Task: estimate the r²SCAN+rVV10 result for MgSn₂Sb₂ in Cmc2₁, No. 36.
Answer: bulk modulus 36 GPa

Task: estimate the r²SCAN+rVV10 result for Pr3SbTe2 in Immm.
Answer: contrast of the reflectance between polarisations at 633 nm 1 points and redness a* less yellowness b* 2.2

Task: estimate the r²SCAN, harmonic result for Y₄BS₃ in Cmmm, No. 65.
Answer: lowest optical phonon at Γ (negative if imaginary) by r2SCAN 122 cm⁻¹, highest phonon at Γ without the LO shift by r2SCAN 456 cm⁻¹, lowest phonon among the waves that double the cell (negative if imaginary) by r2SCAN 81 cm⁻¹, most imaginary phonon (negative, or 0 if there is none) by r2SCAN 0 cm⁻¹, top of the phonon spectrum by r2SCAN 478 cm⁻¹ and mean phonon frequency by r2SCAN 223 cm⁻¹

Q: What does Boltzmann equation in r²SCAN, with Bi's mass set to 47.9 give for Bi₂TiO₅ in Cmc2₁, No. 36 (temperature: 300, mass of: Bi, mass: 47.9)?
A: The share of the lattice thermal conductivity that is tunnelling between modes at 300 K by the Boltzmann equation in r2SCAN, with one element's mass changed is 39.12 %, the share of the heat-carrying phonons' scattering that is by four-phonon collisions at 300 K by the Boltzmann equation in r2SCAN, with one element's mass changed is 22.7 %, the free path beyond which half of the heat is carried at 300 K by the Boltzmann equation in r2SCAN, with one element's mass changed is 4.5 nm, the lattice thermal conductivity along a at 300 K by the Boltzmann equation in r2SCAN, with one element's mass changed is 1.58 W/(m K), the lattice thermal conductivity along b at 300 K by the Boltzmann equation in r2SCAN, with one element's mass changed is 1.73 W/(m K) and the lattice thermal conductivity along c at 300 K by the Boltzmann equation in r2SCAN, with one element's mass changed is 1.92 W/(m K).

Q: What does r²SCAN+rVV10 give for Bi6ZrO12 in R-3?
A: The density is 8.90 g/cm³, the energy above competing phases is 89 meV/atom, the cohesive energy is 4.48 eV/atom and the states at Fermi level is 0.37 per eV per atom.

Q: What does r²SCAN+rVV10 give for MgGeN₂ in I4̄2d, No. 122?
A: The shear modulus is 86 GPa and the Young's modulus is 220 GPa.

Q: What does DFT-HSE06 give for MgCrVO4 in Imma?
A: The energy of formation is -2.7 eV per atom.

Task: estimate the an optimally tuned hybrid with spin-orbit coupling result for Mg₂HgTe₃ in Cc, No. 9.
Answer: calculated band gap 2.2 eV